compound & space group & system & method & result \\
\hline
hexagonal MoSSe & P$\bar{6}$m2 & +1.6% biaxial strain in the (0001) plane, other dimensions held & PET-MAD-S 1.6+D3(BJ) (machine-learned potential) & total energy per atom referenced to zero strain 6.666 meV/atom; mean in-plane stress (negative in compression) 3.331 GPa \\
Mg10GeBi & C2 & +0.8% biaxial strain in the (001) plane & MACE-MPA-0 (machine-learned potential) & mean atomic volume 23.0 Å^3/atom \\
V2HfTa2C5 & Immm & -1.6% biaxial strain in the (010) plane & r²SCAN & total energy per atom referenced to zero strain 12.99 meV/atom; mean in-plane stress (negative in compression) -12.88 GPa \\
tetragonal magnesium copper selenide (MgCuSe$_2$) & P4mm & - & rev-vdW-DF2 & average DOS within approximately ±0.4 eV of the Fermi level 0.366 states/eV per atom \\